DFT results

[PBEsol on HSE06 geometries] diamond-cubic Ge (Fd-3m), Mg on Ge's site, at the measured lattice, charge -1, spin 1/2, about Cs symmetry, nucleus: Ge with 4 Ge at 2.45 Å, 3.88 Å from the atom with the most spin, mean of 2 alike (remark: not fully relaxed; probably depends on the cell's size; sensitive to the k-mesh; the isotropic part lacks core polarization): isotropic ⁷³Ge hyperfine coupling a = -2.50 MHz, axial ⁷³Ge hyperfine coupling b (A∥ = a + 2b) = -1.62 MHz